Computed values

| formula | symmetry | system | functional | remark | result |
|---|---|---|---|---|---|
| Pt₂Sn₂TiSe₁₀ | C2/m | 2D sheet, 1 layer | r2SCAN+D3(BJ) | - | ionization potential 5.88 eV |
| SrCa2Nb3O9 | P-3m1 | - | GGA-PBEsol | - | mean atomic volume 12.7 Å³ per atom |
| NbNi8 | I4/mmm | (100) surface, 3.7 Å film | GGA-PBEsol | - | DOS within ~0.2 eV of E_F 1.600 states/eV per atom; spin polarisation near the Fermi level -63.01 %; maximum local spin moment 0.675 μB |
| Cd₄PbTe₅ | Imm2 | (100) facet, 4.6 Å film | HSE12 | - | electron affinity (EA) 3.10 eV |
| CrLiS₂ | C2/m | Cr_Li⁰, 32-atom cell | GGA-PBEsol | - | average displacement of first-nearest-neighbor atoms away from the defect site -0.047 Å; displacement d_max of the most displaced host atom 0.114 Å |
| WYN₃ | R3c | P_N, 1 in 24 | r²SCAN | - | a 5.577 Å; lattice constant c 13.99 Å; average distance from the impurity site to its closest neighbour 2.293 Å; change in cell volume per atom 4.806 % |
| HfTi2Si2 | P4/mbm | neutral Ti vacancy, 30-atom cell | r²SCAN | - | average displacement of first-nearest-neighbor atoms away from the defect site -0.051 Å; displacement d_max of the most displaced host atom 0.095 Å |
| In₆Ti₅ | Immm | V_Ti⁰ (site 3 of 3), 33-atom cell, Ti-rich | r2SCAN+D3(BJ)-ATM | - | formation energy 1.61 eV |
| In₃Au₃Sb | R-3 | (10-11) facet, 13.2 Å film | HSEsol | - | calculated band gap 0.00 eV |
| RbKMnF6 | F-43m | (110) surface, 11.8 Å film | HSE | - | electron affinity (EA) 4.09 eV |
| W2TiSi2C5 | P3m1 | Sb substituting for Si (site 2 of 2), 1 in 8 | MACE-MPA-0 (machine-learned potential) | - | ΔE_sub 2.76 eV |
| AuMgO₂ | Cmmm | - | GGA-PBEsol | - | bulk modulus B 148 GPa |
| Zr₃O | R-3c | B_O, 1 in 8 | GGA-PBEsol | - | DOS within ~0.4 eV of E_F 0.696 states/eV per atom |
| tetragonal molybdenum(IV) oxide | - | - | DFT-LDA | - | DOS within ~0.2 eV of E_F 0.850 states/eV per atom; spin polarisation near the Fermi level 31.35 %; maximum local spin moment 1.263 μB |
| CuTiZr₂ | P4/mmm | (110) facet, 6.5 Å film | r²SCAN | - | calculated band gap 0.00 eV |
| FeAgF₄ | Cmcm | Ru_Fe, 1 in 6 | r2SCAN+rVV10 | not the ground state | net spin magnetisation per cell 26 μB; maximum local spin moment 4.140 μB |